Calculated properties

amorphous Ba0.7B0.3O1.15 on 4H-SiC was studied in r2SCAN with hybrid band edges (remark: a learned potential made the glass), where its hole barrier equals 1.908 eV.
Within r2SCAN with HSE06 band edges, a Mo3Ti/a-Al2O3 stack (remark: a learned potential made the glass; doubtful) is found to have a hole barrier of 4.468 eV.
Within r2SCAN with HSE06 band edges, a crystalline Ta3ScC4/a-Al2O3 stack, with 2 interfacial O atoms per nm² (remark: a learned potential made the glass; doubtful) is found to have a hole barrier of 2.85 eV.
a crystalline W3ZrC4/a-Al2O3 stack, with 4.5 interfacial O atoms per nm² was studied in r2SCAN with HSE06 band edges (remark: a learned potential made the glass; doubtful), where its hole barrier equals 4.122 eV.